substrate-free Hf0.5Zr0.5O2 film 8 cation layers thick, cut parallel to the (100) plane of the tetragonal P42/nmc crystal, hkl relative to a 3.6 Å × 3.6 Å × 5.2 Å cell, alternating Hf and Zr cation planes, each surface covered with 4 H2O per 37 Å² cell by r²SCAN on r²SCAN+rVV10 geometries (remark: not checked against measurements; it may have no barrier to the lower form; only metastable) → total energy referenced to the bulk monoclinic (P21/c) crystal and isolated H2O molecules at T = 0 K -37.8 meV per cation